With r²SCAN, we obtain for the (In_Ge + Si_Ge) complex in Ge (germanium) (at the measured lattice, charge -1, atom: Ge with 3 Ge at 2.43 Å and 1 In at 2.56 Å, 2.6 Å from the defect) a ground-state partial charge on germanium from Bader analysis of -0.12 e and a Bader charge difference Δq of Ge (defective minus pristine crystal) of -0.12 e.
Calculations on the (Si_Al + V_O) complex in θ-aluminium oxide [C2/m] (charge 0, spin 1/2, on the Al site with 4 O at a mean 1.77 Å and the O site with 3 Al at a mean 1.79 Å, about C1 symmetry, nucleus: Si with 3 O at 1.70 to 1.75 Å and 1 Al at 2.45 Å, part of the defect, 3.27 Å from the atom with the most spin) with PBEsol on HSE06 geometries yield a Voronoi atomic spin population ρ of 0.164 electrons.
Calculations on the reaction Al* + F* + SiBr4(g) → AlBr* + SiFBr3(g) at a top Al atom (originally bonded to 6 F) on α-AlF3(01-12) at its sixfold site (1.92 nm² cell) with rev-vdW-DF2//r²SCAN+rVV10 (remark: not checked against measurements) yield a reaction energy of the ligand uptake step of -0.10 eV.
Calculations on Ca_Ni in cubic NiSi2 (nickel disilicide) [Fm-3m] with optB86b-vdW on r²SCAN geometries (remark: not checked against measurements) yield a Ca impurity formation energy, referenced to bulk Ca and bulk Ni of 5.02 eV.
With PBEsol, we obtain for the band of the symmetric C-H stretch of CH3 bonded to C (2 modes per cell) at the reacting site before the step N-Hf(NH2)(NEtMe)2* + NH3 → N-Hf(NH2)2(NEtMe)* + HNEtMe (earlier: Hf(NEtMe)4 binds at N-H and loses NEtMe as HNEtMe, then NH3 replaces the grafted group's NEtMe with NH2, releasing HNEtMe) on β-Si3N4(0001) with 6.0 NH2 and 6.0 NH per nm² (1.5 nm² cell) (remark: not checked against measurements) an IR intensity per cell from the dynamic dipole normal to the surface of 1.8 km/mol.
Calculations on Ga–N bond oxidation in GaCl2(H2O)-NH2 (GaN cluster model) by aqueous Br2 (3 more waters included explicitly, 1 mol dm⁻³ etchant, oxidation proceeds stepwise) with B3LYP-D4/C-PCM (remark: this method missed its lab check; a lower path may exist; rough, as its top isn't a saddle; the metal has fewer neighbors than in many solids, so may react far more easily than its film; the metal may hold too few waters; ωB97M-V's barriers on metals are below measured ones) yield a ΔG at 25 °C from the lower to the upper of the two points defining the ωB97M-V barrier of 87.3 kJ/mol.
Calculations on the O atom (of those within 4 Å) whose 1s level changes most at interstitial H (charge -1) in amorphous oxide with a metal composition of In:Ga:Zn = 2:1:3 with r²SCAN ΔSCF (remark: not checked against measurements; a learned potential made the glass; some sites aren't minima in HSE06; some sites include a lasting rearrangement of the glass; most sites probably have a lower form) yield a site-to-site variation (1σ) in the O 1s core-level shift across 28 sites of 0.40 eV.
Calculations on silicon–hydrogen bond cleavage by the OH⁻ ion in water for silicon modeled as a SiH(SiH3)(OH)-H cluster (3 extra explicit H2O, [etchant] = 1 M, associative pathway) with r²SCAN-D4/SMD//B3LYP-D4 (remark: this method missed its lab check) yield an overall free-energy barrier ΔG‡ (25 °C, largest climb from the reactants or any earlier minimum) of 53.6 kJ/mol and a log10(k_Eyring/s⁻¹) per bond at 25 °C with 1 mol/L etchant of 3.4.
Calculations on gaseous Se(NH2)(NHtBu) (name: amido(tert-butylamido)selenium) with binary-encounter-Bethe (BEB) theory on G0W0 levels//ωB97X-D3(BJ) (remark: not checked against measurements) yield a kiz (Maxwellian, Te = 2 eV) of 7.8e-16 m³/s, a kiz (Maxwellian, Te = 3 eV) of 5.4e-15 m³/s, a kiz (Maxwellian, Te = 5 eV) of 3.2e-14 m³/s and a kiz (Maxwellian, Te = 10 eV) of 1.6e-13 m³/s.
With PBEsol on HSE06 geometries, we obtain for Pd_Mg in MgO (magnesia) (charge 0, spin 1, about Oh symmetry, nucleus: O with 5 Mg at 2.04 to 2.11 Å and 1 Pd at 2.20 Å, 2.2 Å from the atom with the most spin, mean of 6 alike) an isotropic ¹⁷O hyperfine constant A_iso of -29.4 MHz, an anisotropic ¹⁷O hyperfine coupling constant b (A∥ = a + 2b) of -9.90 MHz, a ¹⁷O CQ of -2.59 MHz and a Voronoi atomic spin population ρ of 0.116 electrons.
With optB88-vdW on rev-vdW-DF2 geometries, we obtain for an ordered monolayer of the thiol C12H23F3S (R-SH → RS* + ½ H2, R = 12,12,12-trifluorododecyl) on pristine (111) facet of Pt (molecular coverage 3.75 nm⁻², 1 per periodic cell) (remark: not checked against measurements) a grafting energy per molecule from the vapour onto the ungrafted surface (favourable when negative) of -2.96 eV.
Calculations on an added F atom (bonded to 2 Hf at 2.04 to 2.11 Å with an angle of 131°; 2.4 Å into the amorphous HfO2 from the interface) at an O vacancy with added 2 F (charge 0; 0.8 Å into the amorphous HfO2 from the interface) in a stack of amorphous HfO2 on an amorphous InGaZnO4 substrate with HSE06 ΔSCF (remark: atoms' shifts narrowly missed their lab check; one small model of the interface; includes a wider rearrangement of the stack; atoms move off their sites) yield a core-level F 1s binding energy (on a scale that puts the mean O 1s line of the amorphous HfO2 at 531 eV, calibrated to one measured line of each element) of 685.82 eV.
With r²SCAN, we obtain for an H-decorated O vacancy near the Al2O3 interface on the As-terminated In0.5Ga0.5As(001) surface (5.2 Å deep in a-Al2O3 from interface 1 (top As-terminated (001) surface of In0.5Ga0.5As)) (remark: one site in one model; a lower structure may be missing; not checked against measurements) a H binding energy (positive if bound) relative to interstitial H 5.0 Å into amorphous Al2O3, Fermi level at the VBM of In0.5Ga0.5As of 0.75 eV, a binding energy of H relative to an interstitial H 5.0 Å into the amorphous Al2O3, EF at the In0.5Ga0.5As midgap (positive = bound) of 0.75 eV and a hydrogen binding energy relative to the interstitial 5.0 Å inside amorphous Al2O3, with the Fermi level at the In0.5Ga0.5As conduction band minimum (positive if bound) of 0.75 eV.
With r²SCAN + T-matrix, we obtain for H_O in monoclinic hafnium dioxide [P2_1/c] (3-fold O site, q = -1, relaxed with H off-center) (remark: not checked against measurements; the defect's scattering is probably a little low; a charged defect's resonance can depend on the cell's size; the change in the bonds probably reaches beyond the atoms calculated; the host's anharmonic force constants fit less well than usual) a lowest resonant phonon-scattering frequency, sharp or broad, from the scattering phase shifts of 2.3 THz.
With optB88-vdW//rev-vdW-DF2, we obtain for the reaction HCOOH* → COOH* + H* on Rh(211) precovered with 1.7 (MeCp) per nm² (1.78 nm² cell) (remark: not checked against measurements; the layer has a lower arrangement that the search missed) a reaction energy at infinite separation of the adsorbed species of -0.67 eV.
Calculations on the gas-phase ion-pair formation e⁻ + Fe(cod) → Fe⁻ + cod⁺ + e⁻ (cod: 1,5-cyclooctadiene) with ωB97M-V//ωB97X-D3(BJ) (remark: not checked against measurements; spin-contaminated) yield a thermodynamic threshold (T = 0 K) of 9.08 eV.
Calculations on the (W_Hf + Y_Zr) complex in ordered Hf0.5Zr0.5O2 [Pc] (polar orthorhombic phase, Hf and Zr in alternate (001) planes, charge -1, spin 1, about C1 symmetry, nucleus: Zr with 7 O at 2.04 to 2.25 Å, 3.44 Å from the atom with the most spin) with r²SCAN on HSE06 geometries yield a Voronoi atomic spin population ρ of 0.007 electrons.
With RPBE//r²SCAN+rVV10, we obtain for the reaction O(surface) + H2S(g) → S(surface) + H2O(g) on initially bare rutile SnO2(110), after replacing 2.3 O per nm² by S (A = 1.29 nm² per surface cell) (remark: not checked against measurements; sensitive to the slab's thickness) a mean ΔE_rxn from zero up to this coverage of -0.47 eV and an average reaction energy from 1.6 per nm² to this coverage of -0.39 eV.
Calculations on a shorted thin-film capacitor of wurtzite-structured Al0.67Sc0.33N(0001) with Ti-terminated TiN(111) as top and bottom electrodes (8 cation layers, zigzag-chain ordered alloy, rock-salt TiN lattice-matched to the film, abrupt monodomain, interfacial electrode metal plane at the top interface substituted by Nb, polarization directed away from the top interface) with TASK on r²SCAN+rVV10 geometries (remark: not checked against measurements; the electrode is strained by up to 5.6%) yield a normal component of the electric field within the film (negative if directed against the polarisation) of 6.3 MV/cm.
With r²SCAN, we obtain for an O atom (bonded to 1 In and 2 Ga; 3.95 Å from the defect) at interstitial H (charge +1; as a hydroxyl; nearest metals Ga at 2.3 Å, In at 2.5 Å, In at 2.5 Å, Ga at 2.6 Å and Ga at 2.8 Å) in amorphous oxide with a metal composition of In:Ga:Zn = 1:4:1 (remark: not checked against measurements; a learned potential made the glass; without the cell's charged background, about 0.2 eV higher per unit of positive charge; with the core hole its sign may differ) an initial-state O 1s core-level shift (CLS) from the mean O binding energy in the defect-free film of -0.28 eV and an O 1s binding energy shift in the initial-state approximation, relative to the same atom without the defect of 0.14 eV.
With transition-state theory with Eckart tunneling on r²SCAN-D4//ωB97X-D3(BJ), we obtain for the gas-phase formation of Sn(NH2)4 and CH4 from Sn(CH3)(NH2)3 and NH3 by protonolysis (remark: the same calculation in ωB97M-V missed its lab check on rates) a decadic logarithm of the reaction rate constant in cm³ per molecule per second at 100 °C in the high-pressure limit of -32.5, a decadic logarithm of the reaction rate constant in cm³ per molecule per second at 200 °C in the high-pressure limit of -28.8, a decadic logarithm of the reaction rate constant in cm³ per molecule per second at 300 °C in the high-pressure limit of -26.2 and a decadic logarithm of the reaction rate constant in cm³ per molecule per second at 400 °C in the high-pressure limit of -24.4.
Calculations on the (S_O + H_i) complex in alpha-quartz silicon dioxide [P3_221] (charge 0, spin 1/2, about C1 symmetry, nucleus: O with 2 Si at 1.61 Å, 2.57 Å from the atom with the most spin) with PBEsol on HSE06 geometries (remark: this charge is never the stable one) yield an isotropic ¹⁷O hyperfine constant A_iso of -7.99 MHz, an anisotropic ¹⁷O hyperfine coupling constant b (A∥ = a + 2b) of -3.42 MHz, a ¹⁷O CQ of -5.29 MHz and a Voronoi atomic spin population ρ of 0.021 electrons.
Calculations on Br migration by the interstitial mechanism in Cu [Fm-3m] (on the way Br takes a site of Cu and pushes that atom out, under 1 bar each of HBr and H2, as if the solution stayed dilute and no compound formed) with RPBE + harmonic transition-state theory on rescaled r²SCAN geometries and vibrations (remark: not checked against measurements; the small cell strains the interstitial, raising its energy; the small cell strains the saddle, raising its energy; one saddle of the network is mostly a move of host atoms, with an assumed prefactor; one hop wasn't confirmed by a DFT saddle, so a barrier may be higher) yield a log10 permeability in atoms/(m·s) at 100 °C of -61.1, a log10 permeability in atoms/(m·s) at 400 °C of -26.0 and a log10 permeability in atoms/(m·s) at 800 °C of -9.7.
Calculations on the SiH3N(CH3)2* → N(CH3)2* + SiH3* step on Si-terminated NbSi2(10-12) already holding 7.8 CH3* per nm² (lateral cell area: 1.53 nm²) with harmonic transition-state theory on optB88-vdW//rev-vdW-DF2 (remark: the same calculation in rev-vdW-DF2 missed its lab check on clean surfaces' barriers; the saddle has no imaginary mode on a rigid slab; the surface itself rearranges; the layer rearranges into a higher form than its reference, and a lower one may exist; may include a further rebuilding of the surface; may be too fast, as any rise to the separated fragments isn't counted) yield a common logarithm of the reaction probability per surface collision from the gas phase at 300 °C, layer blocking not included of -17.2.